According to r²SCAN+rVV10, Mg$_{3}$TeSe$_{2}$ (Cc, no. 9) has a distance to the next valence band of 0.06 eV.
According to DFT (r2SCAN), LaAl2B28 (P1) has a distance to the next valence band of 1.11 eV.
According to r²SCAN+rVV10, Nb$_{3}$TeI$_{3}$Cl$_{4}$ (P3m1, no. 156) has a distance to the next valence band of 0.00 eV.
According to r²SCAN+rVV10, Ca$_{3}$AsP (C2/c, no. 15) has a distance to the next valence band of 0.15 eV.
According to DFT (r2SCAN), Ce2CdN2Te2 (P42/nmc) has a distance to the next valence band of 0.00 eV.
At the r²SCAN+rVV10 level, C8H21Cl2NOPdS2 (P-1) shows a distance to the next valence band of 0.00 eV.
According to r²SCAN+rVV10, C$_{12}$H$_{9}$ClN$_{4}$Pt (C2/c, no. 15) has a distance to the next valence band of 0.00 eV.
According to DFT (r2SCAN), Rb$_{3}$HTe$_{2}$O$_{8}$ (C2/m, no. 12) has a distance to the next valence band of 0.04 eV.
According to r²SCAN+rVV10, RbLiSnCl4 (P21/m) has a distance to the next valence band of 0.00 eV.
According to r²SCAN+rVV10, PSI (P2$_{1}$2$_{1}$2$_{1}$, no. 19) has a distance to the next valence band of 0.00 eV.
At the DFT (r2SCAN) level, Ca$_{3}$BCNBr$_{2}$ (Pnma, no. 62) shows a distance to the next valence band of 0.00 eV.
According to r²SCAN+rVV10, NaLi$_{2}$SbCl$_{8}$ (P$\bar{1}$, no. 2) has a distance to the next valence band of 0.01 eV.
According to DFT (r2SCAN), ErHPo (P$\bar{6}$m2, no. 187) has a distance to the next valence band of 0.11 eV.
At the r²SCAN+rVV10 level, LiCa$_{2}$InCl$_{6}$ (R3, no. 146) shows a distance to the next valence band of 1.60 eV.
At the r²SCAN+rVV10 level, Zn2AsBr (I-42d) shows a distance to the next valence band of 0.00 eV.
According to DFT (r2SCAN), Li$_{2}$BiS$_{3}$ (P$\bar{1}$, no. 2) has a distance to the next valence band of 0.43 eV.
According to DFT (r2SCAN), NaSr$_{3}$SbO$_{6}$ (R$\bar{3}$c, no. 167) has a distance to the next valence band of 0.00 eV.
According to r²SCAN+rVV10, KSnSe$_{3}$ (P$\bar{1}$, no. 2) has a distance to the next valence band of 0.50 eV.
According to DFT (r2SCAN), Zn$_{2}$NI (Pnma, no. 62) has a distance to the next valence band of 0.00 eV.
At the DFT (r2SCAN) level, Na$_{2}$Mg(PO$_{4}$)F (Pbcn, no. 60) shows a distance to the next valence band of 0.00 eV.
According to r²SCAN+rVV10, ZrPoO (P4/nmm, no. 129) has a distance to the next valence band of 0.00 eV.
According to DFT (r2SCAN), PaNH$_{2}$ (Pmmn, no. 59) has a distance to the next valence band of 1.39 eV.
According to r²SCAN+rVV10, KAgZrSe3 (Cmcm) has a distance to the next valence band of 0.29 eV.
At the DFT (r2SCAN) level, scandium oxyfluoride (Pbca, no. 61) shows a distance to the next valence band of 0.00 eV.